DFT results

At the MACE-MPA-0 (machine-learned potential) level, RuCo (space group Pm-3m, No. 221) shows an E_f of 0.33 eV/atom.
At the DFT (PBE) level, MgZn2O3 (space group Cmc2_1, No. 36) ((001)-plane biaxial strain: -1.5%) shows a d_max from Mg to its first coordination shell of 1.988 Å and a lattice strain perpendicular to the (001) planes of 1.412 %.
At the r2SCAN meta-GGA level, fluorite-type CoSi2 (space group Fm-3m) (-1.5% biaxial strain in the (001) plane) shows an electronic density of states near the Fermi level (within about 0.2 eV) of 0.327 states/eV per atom and an average Fermi velocity of 7.779 10⁵ m/s.
At the r2SCAN meta-GGA level, an isolated sheet of SnSiSSe3 (ε_biax = +1.2% in plane) shows an average nearest-neighbor distance of 2.495 Å, a thickness between the outermost atoms of 3.049 Å, a minimum first-shell distance around Sn of 2.601 Å and a d_max from Sn to its first coordination shell of 2.696 Å.